Simulation summary

r2SCAN+rVV10 gives the reaction BH3(g) + H* → BH2* + H2(g) (exchange with a surface group; the two bonds swap partners) at a surface Ge atom on hydrogen-covered germanium (110) surface (1.36 nm² cell) a length of the newly formed B-Ge bond in the product of 2.12 Å.